First-principles data

Crystal; Symmetry; System; Theory; Remark; Result
CaPtP; #109; -; r²SCAN; -; atomic volume 19.5 Å3/atom
Ba2CaTi3O9; #123; -; r2SCAN+rVV10; -; "electron effective mass for density of states calculations 2.05 m₀; hole DOS mass 5.45 m₀; smallest vertical gap to the next band up among states near the conduction band edge 0.00 eV; electron effective mass in the lightest direction 0.65 m₀; heaviest principal electron mass 0.90 m₀; energy separation between the CBM and the opposite-spin conduction band edge 0.00 eV"
Nd3Cu4Sn4; #71; -; r²SCAN; -; atomic volume 21.8 Å3/atom
Zn5Te4Se; P3m1; interstitial Br; r2SCAN+rVV10; may include the filling of a band, with the framework broken; binding energy Eb of one inserted Br atom -1.63 eV